Zr2TiCN2 (space group P3m1) was studied in vdW-DF-cx, where its density of states N(E) averaged over approximately EF ± 0.4 eV equals 0.331 states/eV per atom.
Within HSEsol, Eu2Ti2O5 (space group P4/mmm) is found to have a net magnetic moment μ of 1.57 μ_B/atom.
Ni at the Rh position (next to 5 Rh and 7 Ru) in Ru-Rh compound Ru5Rh7 (space group #10) (1/14 substitution) was studied in HISS, where its density of states N(E) averaged over approximately EF ± 0.4 eV equals 0.701 states/eV per atom.
Within SevenNet-0 (machine-learned potential), a neutral native Ga interstitial in Ca-Ag-Ga-Sn compound Ca2AgGa6Sn (space group #115) (relative to the pure elements, supercell of 30 atoms) is found to have a ΔEf of 0.70 eV.
Within r2SCAN, Os at the Rh position in BaRhSbO6 (space group #149) (1/6 substitution) is found to have a unit cell dimension a of 5.279 Å, a c of 5.752 Å, an average distance from the dopant site to its 6 nearest neighbors of 1.897 Å and a volumetric strain based on volume per atom of 0.022 %.
Within PBEsol, the (11-20) surface of Ti2GaN (space group R3m) (4.4 Å film) is found to have a surface formation energy of 2.32 J/m^2.
Within r2SCAN, neutral antisite Au on the Te sublattice in CsAuTeSe2 (space group #15) (30-atom host supercell) is found to have a theoretical largest energy gap near the Fermi level of 1.136 eV and a theoretical E_LUMO − E_HOMO of 0.000 eV.
Within HSE06, Cu2SiTe4 (space group I-42m) is found to have a density of states N(E) averaged over approximately EF ± 0.4 eV of 0.511 states/eV per atom.
Ru2IrCo4 (space group Cm) was studied in PBEsol+DMFT, where its maximum long-time d-shell magnetic moment in the paramagnetic phase equals 0.629 μB, its largest instantaneous d-electron local moment equals 1.601 μB and its mass enhancement m*/m equals 1.801.
The (11-20) surface of TaMoSi2C4 (space group #156) (7.8 Å thick) was studied in PET-OMat-S (machine-learned potential), where its surface formation energy equals 1.90 J/m^2.
Sr at the Na position in α-sodium monouranate (1/8 substitution) was studied in r2SCAN, where its substitution energy E_sub equals -2.30 eV.
Within r2SCAN, Sc3GaN4 (space group C2/c) is found to have a formation energy from the elements of -1.67 eV atom⁻¹.
lanthanum iridium rhodium oxide (La6IrRhO14) (space group #12) was studied in LDA (remark: doubtful: it includes the strain energy of another functional's geometry), where its formation energy from the elements equals -2.99 eV atom⁻¹.
The (11-20) surface of NiCuF6 (space group R-3) (4.9 Å film) was studied in PBEsol, where its net magnetic moment μ equals 0.38 μ_B/atom.
The neutral Y vacancy (next to 3 Si and 3 Te) in Y6Si2SbTe3 (space group #2) (36-atom host supercell) was studied in LDA, where its density of states N(E) averaged over approximately EF ± 0.4 eV equals 0.303 states/eV per atom.
The neutral Pt vacancy (next to 3 Ge, 4 Pt and 2 Si) in ordered Pt3Ge1.5Si0.5 (space group #12) (30-atom host supercell) was studied in r²SCAN+SOC, where its density of states N(E) averaged over approximately EF ± 0.4 eV equals 0.340 states/eV per atom.
molybdenum(IV) oxide (space group #225) was studied in r2SCAN, where its formation energy from the elements equals -1.98 eV atom⁻¹. Experimentally, MoO2 (P21/c) has a formation enthalpy of -588.9 kJ/mol, or -2.035 eV/atom (298 K).
Co at the Zn position in ilmenite-type zinc tin trioxide (doped with 12.5% cobalt) was studied in PBEsol, where its theoretical E_LUMO − E_HOMO equals 0.000 eV.
Mn3FeB3C (space group #6) was studied in r²SCAN+rVV10, where its net magnetic moment μ equals 1.18 μ_B/atom.
the Nb-Ag compound Nb3Ag2 (space group #139) was studied in PET-MAD-S 1.6 (machine-learned potential), where its formation energy from the elements equals 0.12 eV atom⁻¹.
The (11-20) surface of Zn5S2SeTe2 (space group #160) (4.0 Å thick) was studied in HSE06, where its theoretical band gap equals 3.63 eV.
Within PBEsol, beryllium zinc sulfide (BeZn3S4) (space group #121) is found to have a directionally averaged hole effective mass (harmonic mean) of 0.419 m0, a GH of 40.66 GPa, a VRH Young's modulus of 104.9 GPa, a C11 of 118.3 GPa and a C12 of 65.76 GPa.
The neutral O vacancy in SnB2TiO6 (space group #148) (40-atom host supercell) was studied in DD-r²SCANH, where its theoretical largest energy gap near the Fermi level equals 2.335 eV and its theoretical E_LUMO − E_HOMO equals 2.335 eV.
A film, in (100) orientation, of Fe-Co-Pt compound FeCo2Pt (roughly 7 Å in thickness, outermost Fe sites occupied by Cu) was studied in PBEsol, where its density of states N(E) averaged over approximately EF ± 0.2 eV equals 1.079 states/eV per atom, its spin polarization around the Fermi energy equals -62.20 % and its maximum atom-resolved spin moment equals 2.699 μB.
A (100) film of CePd2Si2 (about 8 Å thick, with La for the outermost Ce) was studied in PBEsol, where its spin polarization around the Fermi energy equals 19.90 % and its maximum atom-resolved spin moment equals 0.284 μB.
Ta substituting for Nb in KNbO3 (space group Amm2) (1 in 8) was studied in r2SCAN, where its substitution energy E_sub equals -0.70 eV.
In at the Pt position (site 1 of 2) in tin platinum selenide (SnPt3Se8) (space group #164) (1/9 substitution) was studied in r²SCAN+D3(BJ), where its substitution energy E_sub equals -0.18 eV.
Within LDA, CuInSeS (space group #9) is found to have a polycrystalline shear wave velocity of 2.197 km/s and an elastic Debye temperature θD of 262.6 K.
Within DD-r²SCANH, neutral antisite As on the Cr sublattice in CrAsTe (space group #198) (24-atom host supercell) is found to have a theoretical E_LUMO − E_HOMO of 0.196 eV, a net spin magnetization integrated over the cell of 21 μB and a maximum atom-resolved spin moment of 3.262 μB.
A film, in (10-11) orientation, of Au-Sn-Bi compound Au3SnBi3 (~14 Å thick, indexed on the ordered crystal's axes, outermost Bi replaced by Pb) was studied in PBEsol, where its work function equals 3.76 eV.
Within OFR2, Pb at the In position (site 3 of 3) in InAlPSb (space group #25) (1/6 substitution) is found to have a theoretical E_LUMO − E_HOMO of 0.000 eV.
Within SG4, the (100) surface of CsRbH2Cl4 (space group #97) (14.3 Å thick) is found to have an E_vac − E_CBM of 1.46 eV.